ScTiVO<sub>4</sub> in P4<sub>3</sub>22 by r2SCAN+U → E<sub>f</sub> -3.08 eV atom⁻¹
Pd<sub>7</sub>InGe<sub>2</sub> in I4/mmm by r2SCAN → E<sub>f</sub> -0.51 eV atom⁻¹
CaHf<sub>4</sub>N<sub>6</sub> in Cmcm by r2SCAN → E<sub>f</sub> -1.88 eV atom⁻¹
Pd<sub>3</sub>S<sub>2</sub> in R32 by r2SCAN+rVV10 → E<sub>f</sub> -0.27 eV atom⁻¹
Ba<sub>3</sub>ZnO<sub>4</sub> in R-3c by r2SCAN → E<sub>f</sub> -2.50 eV atom⁻¹
Hf<sub>10</sub>In<sub>3</sub>Sb<sub>3</sub> in P-62m by r2SCAN → E<sub>f</sub> -0.40 eV atom⁻¹
HfMnNi<sub>6</sub> in P6<sub>3</sub>/mmc by r2SCAN → E<sub>f</sub> -0.29 eV atom⁻¹
Hf<sub>3</sub>SiO<sub>8</sub> in P-43m by r2SCAN+rVV10 → E<sub>f</sub> -3.63 eV atom⁻¹
Zn2PN3 in Cmc21 by HSE06+D3 → E<sub>f</sub> -0.55 eV atom⁻¹
Ba<sub>5</sub>(BO<sub>3</sub>)<sub>3</sub>Cl in C222<sub>1</sub> by r2SCAN → E<sub>f</sub> -3.05 eV atom⁻¹
Mn<sub>4</sub>AlGeC<sub>2</sub> in P-6m2 by r2SCAN+rVV10 → E<sub>f</sub> -0.15 eV atom⁻¹
MoO<sub>2</sub>Br<sub>2</sub> in Cc by r2SCAN+D4 → E<sub>f</sub> -1.43 eV atom⁻¹ [measured: MoO2Br2 (phase not stated): formation enthalpy = -150.4 kcal/mol (298 K)]
Ca<sub>3</sub>Fe<sub>12</sub>CrTi<sub>16</sub>O<sub>48</sub> in P1 by r2SCAN+U → E<sub>f</sub> -2.71 eV atom⁻¹
rhombohedral perovskite BiAlO<sub>3</sub> by r2SCAN+rVV10 → E<sub>f</sub> -2.35 eV atom⁻¹
Ca4(CN2)N2 in Pnma by r2SCAN+rVV10 → E<sub>f</sub> -1.06 eV atom⁻¹
CaScH<sub>5</sub> in C2/c by r2SCAN → E<sub>f</sub> -0.60 eV atom⁻¹
fluorite-type PtSn<sub>2</sub> by LDA → E<sub>f</sub> -0.47 eV atom⁻¹
In<sub>7</sub>IrSe<sub>20</sub> in P1 by r2SCAN+rVV10 → E<sub>f</sub> -0.37 eV atom⁻¹
Y<sub>2</sub>InGe<sub>2</sub> in P4/mbm by r2SCAN → E<sub>f</sub> -0.81 eV atom⁻¹
Nb5Al2C3 in R-3m by r2SCAN → E<sub>f</sub> -0.62 eV atom⁻¹
Ga<sub>3</sub>O<sub>3</sub>(AsO<sub>4</sub>) in R3m by r2SCAN+rVV10 → E<sub>f</sub> -1.88 eV atom⁻¹
Ag<sub>2</sub>MgSiS<sub>4</sub> in I-4 by r2SCAN → E<sub>f</sub> -0.79 eV atom⁻¹
ordered Hf<sub>0.5</sub>Zr<sub>1.5</sub>C in P-3m1 by r2SCAN → E<sub>f</sub> -0.70 eV atom⁻¹
Ti3CrCo2 in P-3m1 by r2SCAN+rVV10 → E<sub>f</sub> -0.20 eV atom⁻¹